outward diffusion of S at the stepped Rh(211) surface, 1.4 S atoms/nm², from its most stable site up to 2.15 Å deep to that on the surface; BEEF-vdW on rescaled rev-vdW-DF2 geometries (remark: not checked against measurements; a host atom moved far off its site; the saddle leads to a state with a displaced host atom); overall classical barrier height (ZPE excluded): 0.26 eV
SiO$_{2}$ (amorphous) with 2.1 × 10¹⁴ OSiMe3/cm² and 2.1 × 10¹⁴ OH/cm², etch step (*O)3Si(OH) + HF(g) + HF(g) → (*O)2SiF(OH) + *OH + HF(g) (HF breaking the Si-O back bond, with a second HF as the proton's relay), at the silicon atom originally bound to oxygen at 1.60, 1.61, 1.62 and 1.65 Å, with the 1.60 Å bond being cleaved, 1.45 nm² slab model; r2SCAN+rVV10 (remark: this method missed its lab check on barriers; a better way to the gas may need less; a higher saddle may lie on the way; one patch of a glass that a learned potential made; one site of one small amorphous model); effective activation energy E$_{a}$,eff (largest rise from any state to any subsequent state, desorption included): 1.60 eV
unpassivated RuO$_{2}$(110) surface, etch step *Ru + *OH + HF(g) → *Ru-F + H2O(g) (HF turning OH into H2O; once the site has reacted with 1 HF), cell area 1.18 nm²; RPBE//r2SCAN+rVV10 (remark: not checked against measurements; a better way to the gas may need less; its electronic state is in doubt; no saddle was found; r2SCAN+rVV10's magnetism here may be an artefact; the barrier from the intact adsorbed state is unknown); E$_{a}$,overall (largest rise from any state to a later one, incl. desorption): 1.42 eV
(0001) surface of LaF$_{3}$, ligand transfer F* + BBr3 → Br* + BFBr2, which hands Br to a top La atom (originally bonded to 9 F), cell area 1.33 nm²; r2SCAN+rVV10 (remark: this method missed its lab check on barriers; a lower path may exist; a more strongly bound state lies off this path); E$_{a}$,overall (largest rise from any state to a later one, incl. desorption): 1.28 eV
O migration (inward) at ZrSi$_{2}$(021) (Si termination), axes c < a < b, 1.6 O atoms/nm², from the most stable surface site to the most stable site within 2.58 Å below the surface; r2SCAN+rVV10 on rescaled rev-vdW-DF2 geometries (remark: not checked against measurements; a lower route may have been missed); overall classical barrier height (ZPE excluded): 2.75 eV
Si(111), with one H on each top Si atom, etch step (*Si)GeH2Cl + H(g) → *Si• + GeH3Cl(g) (H• breaking the last Ge-Si back bond, from the Ge side), 1.15 nm² cell; HSE06-D3(BJ)//r2SCAN+rVV10 (remark: this method missed its lab check on barriers; for an etchant aimed at that atom, though a free one may go elsewhere; no saddle was found; semilocal DFT tends to lower or remove radicals' barriers); effective activation energy E$_{a}$,eff (largest rise from any state to any subsequent state, desorption included): 0.37 eV
otherwise clean GaN(11-20), reaction H2O(g) + C2H5* → OH* + C2H6(g) (exchange with a surface group; the molecule's H atom bonds to the surface group's C atom, and the rest of the molecule stays on the surface) at a surface Ga atom, a neighbouring N bears H, 1.14 nm² cell; ωB97M-V//r2SCAN+rVV10 (remark: not checked against measurements; the path ends above the lowest product, and the step's own rise may be far lower); E$_{a}$,overall incl. desorption (largest energy increase from any state to a later one): 1.52 eV
hydroxylated (010) surface of β-Ga$_{2}$O$_{3}$ with terminal and bridging OH densities of 5.8 and 5.8 nm⁻², respectively, reaction O-H* + In(NMe2)3 → O-In(NMe2)2* + HNMe2 (first ligand exchange), surface supercell of 1.37 nm²; HSE06-D3(BJ)//r2SCAN+rVV10 (remark: r2SCAN+rVV10 missed its lab check on barriers; a barrierless path may exist; a more strongly bound state lies off this path; the path ends above the lowest product, and the step's own rise may be far lower); E$_{a}$,overall incl. desorption (largest energy increase from any state to a later one): 0.40 eV
hydroxylated wurtzite ZnO(0001), with 5.6 bridging OH per nm², etch step *Zn + *OH + HF(g) + NH3(g) → *Zn-F + H2O(g) + NH3(g) (HF turning OH into H2O, with NH3 as the proton's relay), 1.08 nm² cell; HSE06-D3(BJ)//r2SCAN+rVV10 (remark: not checked against measurements; a better way to the gas may need less; a higher saddle may lie on the way; a lower path may exist; the polar slab has an unscreened field; the saddle covers only a later part of the step); effective activation energy E$_{a}$,eff (largest rise from any state to any subsequent state, desorption included): 1.93 eV
α-AlF3(01-12) with one added AlF3 unit, ligand transfer F* + CCl4 → Cl* + CFCl3, which hands Cl to the added Al atom (originally bonded to 5 F), 1.92 nm² cell; HSE06-D3(BJ)//r2SCAN+rVV10 (remark: r2SCAN+rVV10 missed its lab check on barriers; a higher saddle may lie on the way; includes a rearrangement after desorption; the barrier may be largely the molecule's release from another site); E$_{a}$,overall (largest rise from any state to a later one, incl. desorption): 1.45 eV
inward migration of fluorine at the Si/Ti-terminated (0001) surface of Ti$_{5}$Si$_{3}$, F areal density 2.1 nm⁻², from the energetically preferred site in the top 2.15 Å to that 2.15–4.3 Å below the surface; BEEF-vdW on rescaled rev-vdW-DF2 geometries (remark: not checked against measurements; not fully relaxed); overall classical barrier height (ZPE excluded): 1.70 eV
hydroxylated monoclinic HfO2(001), with 7.6 bridging OH per nm², reaction O-H* + O-Mg(C5H5)* → (O)2Mg* + CpH (later ligand exchange; following O-H* + MgCp2 → O-Mg(C5H5)* + CpH; the grafted Mg is bonded to two O and one OH of the surface), 1.06 nm² cell; RPBE//r2SCAN+rVV10 (remark: r2SCAN+rVV10 missed its lab check on barriers; the path ends above the lowest product, and the step's own rise may be far lower); overall ΔE‡ including the desorption step (greatest rise from any state to any that follows it): 1.55 eV
in-diffusion of O at Mo/Si-terminated tetragonal MoSi$_{2}$(110), initial state: most stable surface site, final state: most stable subsurface site down to 2.15 Å, moving atom: the most weakly adsorbed of 5 O per cell (9.3 nm⁻²), others remain adsorbed; RPBE on rescaled rev-vdW-DF2 geometries (remark: not checked against measurements; a whole plane shifted sideways, so it may depend on the slab's size; the highest saddle may be that of a move along the surface; the saddle leads to a state with a displaced host atom; the saddle leads to a state with another adatom moved); overall classical barrier height (ZPE excluded): 0.99 eV
(100) surface of LiF, ligand transfer F* + SiCl(CH3)3 → Cl* + SiF(CH3)3, which hands Cl to a top Li atom (originally bonded to 5 F), cell area 1.18 nm²; HSE06-D3(BJ)//r2SCAN+rVV10 (remark: r2SCAN+rVV10 missed its lab check on barriers; the product has a lower form); E$_{a}$,overall (largest rise from any state to a later one, incl. desorption): 2.06 eV
migration of the N atom deeper into W at its (110) surface, most weakly bound atom of a 10.5 atoms/nm² N adlayer (6 per cell), the rest remaining adsorbed, from its most stable subsurface site within 2.15 Å of the surface to its most stable site at a depth of 2.15–4.3 Å; r2SCAN+rVV10 on rescaled rev-vdW-DF2 geometries (remark: not checked against measurements); overall classical barrier height (ZPE excluded): 2.23 eV
Ge(111) capped by a monolayer of H, one on each topmost Ge, etch step (*Ge)GeH2(OH) + H(g) → *Ge• + GeH3(OH)(g) (H• breaking the last Ge-Ge back bond), cell area 1.25 nm²; HSE06-D3(BJ)//r2SCAN+rVV10 with a CCSD(T) cluster correction (remark: this method missed its lab check on barriers; no saddle was found; semilocal DFT tends to lower or remove radicals' barriers); E$_{a}$,overall (largest rise from any state to a later one, incl. desorption): 0.30 eV